formula & space group & functional & states at the Fermi level per eV per atom of its element (Zr 4d) & states at the Fermi level per eV per atom of its element (Al 3p) \\
\hline
Zr3Al & Pmmn & r²SCAN & 0.84 & 0.31 \\